Calculated properties

Task: estimate the r²SCAN result for SnPb3STeSe2 (Pmm2) (+2% uniaxial strain along [100]).
Answer: strain energy per atom 2.303 meV/atom and uniaxial stress (+ tensile, − compressive) 1.094 GPa

Task: estimate the mBEEF result for SnSi5 (P3m1) (+3% biaxial strain in the (0001) plane).
Answer: strain energy per atom 23.95 meV/atom and average in-plane stress (σ_xx + σ_yy)/2 (tensile > 0) 5.366 GPa

Q: What does r²SCAN give for cristobalite-type GeO2 (P41212) (under uniaxial strain of +1.5% in the [100] direction)?
A: The strain energy per atom is 0.470 meV/atom and the uniaxial stress (+ tensile, − compressive) is 0.680 GPa.

Task: estimate the r²SCAN result for ordered CdS0.2Se0.6Te0.2 (R3m) (under uniaxial strain of +1.2% in the [11-20] direction).
Answer: strain energy per atom 0.573 meV/atom and uniaxial stress (+ tensile, − compressive) 0.519 GPa